Calculations on a complex of a C-for-O substitution and a La-for-Hf substitution in monoclinic HfO2 (3-fold Hf-coordinated O site, mean distance 2.08 Å, total magnetic moment 0 μB for q = +3 and 1 μB for q = +2) with DFT-r2SCAN (remark: it has rearranged away from the named sites; such values missed their lab check) yield a luminescence band width at 0 K for capture of an electron by the defect with charge +3 of 0.51 eV.

With LC-ωPBE-D3(BJ)/SMD//B3LYP-D4, we obtain for H3PO4-driven scission of the Ge–O bond of Ge(GeH3)3–OGeH3, a cluster model of native germanium oxide, in aqueous solution (3 extra explicit H2O, [etchant] = 1 M, associative pathway) (remark: this method missed its lab check; the change with temperature is unreliable) a log10 of the Eyring rate constant per bond (s⁻¹) at 80 °C and 1 M etchant of 3.4 and a log10 of the Eyring rate constant per bond (s⁻¹) at 160 °C and 1 M etchant of 3.4.

With r2SCAN+rVV10, we obtain for the etch step (*Ge)2(*GeH)Ge(OH) + H2O(g) + H2O(g) → (*Ge)(*GeH)Ge(OH)2 + *GeH + H2O(g) (H2O breaking the Ge-Ge back bond, with a second H2O as the proton's relay) on slab of Ge(100)-(2×1) with one OH and one H bonded to every dimer, OH lining one side of the row and H the other (reacting Ge with initial Ge–O 1.80 Å and Ge–Ge 2.44, 2.45, 2.52 Å, 2.45 Å bond cleaved, 1.28 nm² supercell) (remark: its k-points omit Γ, so the gap may be too wide) a calculated E_gap (thin slab, incl. surface states, before reaction) of 1.40 eV, a calculated thin-slab band gap including surface states at the transition state of 1.30 eV and a calculated thin-slab E_gap incl. surface states after reaction and desorption of any volatile product of 1.40 eV.

Calculations on a Rh-for-Ti substitution in cubic perovskite SrTiO3 with DD-RSH-CAM (remark: less sure for a partly filled d or f shell; a charge may not be stable) yield an ε(2+/+) − Ev of 0.79 eV and an Ec − ε(2+/+) of 3.48 eV.

With r2SCAN+rVV10, we obtain for wurtzite-type GaN with strontium substituted on 4.17% and zirconium on 4.17% of the cation sites (0 GPa, one Ga44Sr2Zr2N48 quasirandom supercell, lowest of the unconstrained ferroelectric switching paths found, 48 formula units) a volume per cation at the transition state of 24.07 Å³, a c/a ratio at the saddle point of 1.635 and a calculated bandgap (at the transition state) of 1.69 eV.

With r2SCAN+rVV10, we obtain for H/β-Si3N4(0001) (reconstructed, no other adsorbates, H coverage 18.7 nm⁻²) (1.50 nm² surface cell) (remark: a rebuilt layer, which a real surface needn't reach; from a provisional projection) an average ICOHP of uncleaved silicon–nitrogen back bonds before the surface is modified (raised surface Si with 3 added H attached) of -8.11 eV and a mean post-modification ICOHP of the unbroken back bonds to nitrogen for a lifted surface silicon atom bonded to 3 of the added hydrogen atoms of -7.59 eV.

With PBEsol ΔSCF on r2SCAN+rVV10 geometries, we obtain for an N atom (bonded to 2 C and Zr, and to Mg of the surface; one of 3 alike) of intact adsorbed ZrCp(NMe2)3 on MgO(100) (clean surface) (surface concentration Γ = 0.71 nm⁻²) (remark: not checked against measurements; a bond of the surface opens) a N 1s BE shift relative to the average over 3 N atoms with 2 C and one Zr neighbor in free ZrCp(NMe2)3 molecules of -0.49 eV.

Calculations on an extra Au atom in amorphous La2O3 (charge +3, Fermi level at mid-gap, mean over cells' lowest sites) with r2SCAN+rVV10 on r2SCAN geometries (remark: not checked against measurements; a learned potential made the glass; the glass settled further in some cells) yield an incorporation energy with respect to bulk Au of 3.46 eV and a solution energy relative to a free Au atom of -0.36 eV.